{"compound": "monoclinic Y2Zn2TaN5", "space_group": "C2", "method": "r2SCAN+rVV10", "ΔE_f [eV per atom]": -1.25}
{"compound": "monoclinic MgBe2H6", "space_group": "C2/c", "method": "HSE06 hybrid DFT", "calculated electronic band gap [eV]": 5.91}
{"compound": "cubic Hf2Ti3Fe8Sb3", "space_group": "Pm-3m", "method": "r2SCAN meta-GGA", "modulus of rigidity [GPa]": 88, "Young's modulus (Y) [GPa]": 217}
{"compound": "orthorhombic Fe2W2O9", "space_group": "Cmc2_1", "method": "HSE06 hybrid DFT", "mean atomic volume [Å3/atom]": 14.4}
{"compound": "monoclinic GeMoO5", "space_group": "P2_1/c", "method": "r2SCAN+rVV10", "calculated electronic band gap [eV]": 1.22}
{"compound": "monoclinic ZnSi2O5", "space_group": "P2_1/c", "method": "r2SCAN+rVV10", "ΔE_f [eV per atom]": -2.70}
{"compound": "SmGdCrNiSi4", "space_group": "Pmmn", "system": "(110) surface", "method": "r2SCAN meta-GGA", "E_surf [J m-2]": 1.57}
{"compound": "orthorhombic MnGaAlTe3Se", "space_group": "Pmn2_1", "method": "HSE06 hybrid DFT", "calculated E_g (direct) [eV]": 1.28}
{"compound": "(310)-oriented cubic AsTe3 surface", "space_group": "Ia-3d", "method": "r2SCAN+rVV10", "E_surf [J m-2]": 0.32}
{"compound": "Ca3TiO5", "space_group": "P-1", "method": "r2SCAN meta-GGA", "net magnetic moment μ [Bohr magnetons per atom]": 0.00}
{"compound": "tetragonal Fe5Be5GaSi4", "space_group": "I4", "system": "double counting: fixed, bands: r2scan, kelvin: 600", "method": "r2SCAN+DMFT at 600 K with a fixed double counting, paramagnetic", "PM-state E_gap (DMFT) [eV]": 0.0, "effective mass enhancement from dynamical mean-field theory": 1.10, "Sommerfeld coefficient γ per formula unit from DMFT [mJ/(mol K²)]": 15.4, "long-time local moment from DMFT [μB]": 0.10, "maximum instantaneous local moment along a single axis (DMFT) [μB]": 1.51}
{"compound": "Bi2Cu2O5", "space_group": "P42/m", "method": "a learned potential, on a structure that the potential relaxed and DFT didn't", "volume of the MLFF-optimized structure without DFT optimization [Å3/atom]": 13.36, "energy of formation ΔE_f from a machine-learned interatomic potential at the geometry optimized with that potential rather than DFT [eV per atom]": -0.938, "MLP-predicted formation energy with respect to competing phases for a structure relaxed by the MLP only, without DFT [meV atom⁻¹]": 86}
{"compound": "triclinic RuPoBr6", "space_group": "P-1", "method": "r2SCAN+rVV10", "mean atomic volume [Å3/atom]": 30.8}
{"compound": "Ba2TiVO6", "space_group": "I41/amd", "system": "(111) surface", "method": "r2SCAN meta-GGA", "E_surf [J m-2]": 1.06}
{"compound": "ThVN3", "space_group": "R3c", "method": "r2SCAN meta-GGA", "net magnetic moment μ [Bohr magnetons per atom]": 0.00}
{"compound": "Y3CuTe5", "space_group": "Pbam", "system": "(010) surface", "method": "r2SCAN meta-GGA", "valence band maximum below the vacuum level [eV]": 5.27}